Calculated properties

crystal  symmetry  method  volume [Å³ per atom]
Nb4Ta4Ba7CsO24  P4mm, #99  r²SCAN  14
Ba2C3  C2/m, #12  r²SCAN  21
Zr4BeSiB6  P-6m2  r²SCAN  11
Bi3PbBa4O12  R-3, #148  r²SCAN+rVV10  16
TaTiO2  R-3m, #166  SCAN  12
In2Sb3O10  P-421m, #113  GGA-PBEsol  13
MnLiNaTe2  P3m1, #156  r²SCAN+rVV10  27
MgK2SiTe4  I-42m, #121  r²SCAN+rVV10  32